According to DFT-PBEsol, LaNdB4C4 (space group P4/m) has a ρ_calc of 5.637 g/cc, a nearest-neighbor distance averaged over all atoms of 1.778 Å, an a of 5.371 Å, a c of 3.824 Å and a mean bond length between the Nd site and its 16 nearest neighbours of 2.796 Å.
At the DFT-PBEsol level, AgZn2InS4 (space group I-42m) shows a ρ_calc of 4.669 g/cc, a nearest-neighbor distance averaged over all atoms of 2.372 Å, an a of 5.541 Å, a c of 11.16 Å and a mean bond length between the S site and its 4 nearest neighbours of 2.407 Å.
According to DFT-PBE, Pb₃SSe₂ (space group Immm, no. 71) has a ρ_calc of 7.728 g/cc, a nearest-neighbor distance averaged over all atoms of 3.047 Å, an a of 4.343 Å, a unit-cell edge length b of 6.156 Å, a c of 13.04 Å and a mean bond length between the Pb site and its 6 nearest neighbours of 3.075 Å.
According to DFT-PBEsol, Mg₂AsI (space group R3m, no. 160) has a ρ_calc of 3.330 g/cc, a nearest-neighbor distance averaged over all atoms of 2.609 Å, an a of 4.420 Å and an average distance from the Mg site to its first coordination shell of 2.534 Å.
At the DFT-PBEsol level, ordered Hf₀.₇₅Zr₀.₂₅S₂ (space group Amm2, no. 38) shows a ρ_calc of 6.165 g/cc, a nearest-neighbor distance averaged over all atoms of 2.518 Å, an a of 4.346 Å, a unit-cell edge length b of 8.676 Å, a c of 12.62 Å and a mean bond length between the S site and its 2 nearest neighbours of 2.520 Å.
At the DFT-PBEsol level, TiMoAl₆ (space group P4/mmm, no. 123) shows a ρ_calc of 4.209 g/cc, a nearest-neighbor distance averaged over all atoms of 2.677 Å, an a of 3.785 Å, a c of 8.417 Å and a mean bond length between the Mo site and its 12 nearest neighbours of 2.785 Å.
According to DFT-PBE, AgCuAl₂ (space group Fm3̄m, no. 225) has a ρ_calc of 6.143 g/cc, a nearest-neighbor distance averaged over all atoms of 2.705 Å, an a of 6.246 Å and a mean bond length between the Ag site and its 8 nearest neighbours of 2.705 Å.
At the DFT-PBEsol level, CSi₇ (space group Amm2, no. 38) shows a ρ_calc of 2.502 g/cc, a nearest-neighbor distance averaged over all atoms of 2.138 Å, an a of 3.630 Å, a unit-cell edge length b of 7.359 Å, a c of 10.36 Å and a mean bond length between the C site and its 4 nearest neighbours of 2.048 Å.